| formula | functional | remark | result |
|---|---|---|---|
| orthorhombic CaSc₂O₄(001) with a tetragonal HgCdTe₂(001) [zincblende (100)] overlayer | r²SCAN+rVV10 | - | work of separation (WoS) 0.50 J/m²; shortest nearest-neighbor distance across the interface 2.49 Å; interface dipole (ID) 0.36 eV |
| orthorhombic SrNbO₃(010) with a bcc Cs(100) overlayer | r²SCAN+rVV10 | - | work of separation (WoS) 0.66 J/m²; shortest nearest-neighbor distance across the interface 3.07 Å; contact potential difference Φ(Cs) − Φ(SrNbO₃) 0.04 eV |
| tetragonal Ba₄Sb₂O(001) with a chalcopyrite MgGeAs₂(001) overlayer | r²SCAN+rVV10 | - | work of separation (WoS) 0.89 J/m²; shortest nearest-neighbor distance across the interface 2.62 Å; interface dipole (ID) 1.16 eV |
| SrVO₃(110)/Al(111) interface | r²SCAN+rVV10 | this method failed its lab check | interfacial cleavage energy 1.27 J/m²; W_adh (upper limit 2 × metal surface energy) 1.27 J/m²; contact angle 76 deg |
| cubic La₂O₃(110) with a NiAs-type RhTe(101̄0) overlayer | r²SCAN+rVV10 | this method failed a lab check: work of separation | work of separation (WoS) 0.72 J/m² |
| Fm-3m Mg2Si(110) on I-42d AgAlTe2(101) | r²SCAN+rVV10 | - | work of separation (WoS) 0.89 J/m²; shortest nearest-neighbor distance across the interface 2.53 Å; interface dipole (ID) -0.54 eV |
| tetragonal CuBSe₂(101) with a TaN(101̄1) (P6̄2m) overlayer | r²SCAN+rVV10 | this method failed a lab check: work of separation | work of separation (WoS) 2.13 J/m² |
| trigonal ZrS₂(0001) with a tetragonal Sn(110) overlayer | r²SCAN+rVV10 | this method failed a lab check: work of separation | work of separation (WoS) 0.40 J/m² |
| Pd(001) on TiC(001) (rock salt structure) | r²SCAN+rVV10 | this method failed its lab check | interfacial cleavage energy 3.02 J/m²; W_adh (upper limit 2 × metal surface energy) 3.02 J/m²; contact angle 64 deg |
| monoclinic Ga₂Se₃(010) with a hexagonal Be(0001) overlayer | r²SCAN+rVV10 | this method failed a lab check: work of separation | work of separation (WoS) 0.56 J/m² |
| Pc Ag2ZnSiS4(010) on Fm-3m SrTe(100) | r²SCAN+rVV10 | - | work of separation (WoS) 0.47 J/m²; shortest nearest-neighbor distance across the interface 2.67 Å; interface dipole (ID) 0.98 eV |
| monoclinic BiSe₂(100) with a cubic ScF₃(100) overlayer | r²SCAN+rVV10 | - | work of separation (WoS) 0.52 J/m²; shortest nearest-neighbor distance across the interface 2.31 Å; interface dipole (ID) 1.39 eV |
| hexagonal Pd₂Si(112̄1) with an orthorhombic Cu₃Sn(100) overlayer | r²SCAN+rVV10 | - | work of separation (WoS) 2.68 J/m²; shortest nearest-neighbor distance across the interface 2.34 Å; contact potential difference Φ(Cu₃Sn) − Φ(Pd₂Si) -0.36 eV |
| rhombohedral Ba₃As₂O₈(0001) with a monoclinic Nb₂O₅(100) overlayer | r²SCAN+rVV10 | - | work of separation (WoS) 0.63 J/m²; shortest nearest-neighbor distance across the interface 2.11 Å; interface dipole (ID) 2.11 eV |
| β-BaB₂O₄(112̄0) with a fcc Cu(110) overlayer | r²SCAN+rVV10 | this method failed a lab check: work of separation | work of separation (WoS) 0.79 J/m² |
| tetragonal SnO₂(100) with a cubic HoTl(110) overlayer | r²SCAN+rVV10 | this method failed a lab check: work of separation | work of separation (WoS) 2.95 J/m² |
| β-TeO₃(0001) with a trigonal PtS₂(0001) overlayer | r²SCAN+rVV10 | - | work of separation (WoS) 2.16 J/m²; shortest nearest-neighbor distance across the interface 1.47 Å; interface dipole (ID) -2.46 eV |
| cubic CdS(110) with a cubic CdSe(110) overlayer | r²SCAN+rVV10 | - | interfacial separation energy per unit area 1.07 J/m²; distance between the closest film and substrate atoms 2.52 Å; interfacial dipole step Δ_dip 0.05 eV |
| P-4m2 Ga2AsP(100) [zincblende (110)] on F-43m ZnS(110) | r²SCAN+rVV10 | - | interfacial separation energy per unit area 1.69 J/m²; distance between the closest film and substrate atoms 2.32 Å; interfacial dipole step Δ_dip -0.02 eV |
| cubic FeSi(110) with a cubic AlAs(110) overlayer | r²SCAN+rVV10 | - | work of separation (WoS) 1.87 J/m²; shortest nearest-neighbor distance across the interface 2.30 Å; interface dipole (ID) -0.96 eV |
| K-ended KMgF₃(001)/TiAl(101) interface | r²SCAN+rVV10 | the interface didn't stay intact; this method failed a lab check: a work of adhesion's change between two substrates | interfacial cleavage energy 0.42 J/m²; W_adh (upper limit 2 × metal surface energy) 0.42 J/m²; contact angle 143 deg |
| Pm-3m LaZn(111) on P63/mmc Ta4AlC3(0001) | r²SCAN+rVV10 | - | work of separation (WoS) 3.19 J/m²; shortest nearest-neighbor distance across the interface 2.77 Å; contact potential difference Φ(LaZn) − Φ(Ta₄AlC₃) -1.55 eV |
| CoAl(110) on Mo-ended Mo3Si(110) (A15 structure) | r²SCAN+rVV10 | - | interfacial cleavage energy 4.73 J/m²; W_adh (upper limit 2 × metal surface energy) 4.73 J/m²; contact angle 40 deg; interfacial separation 1.83 Å |
| rhombohedral NaTmS₂(101̄4) with a cubic Si(100) overlayer | r²SCAN+rVV10 | - | work of separation (WoS) 1.23 J/m²; shortest nearest-neighbor distance across the interface 2.27 Å; interface dipole (ID) 1.90 eV |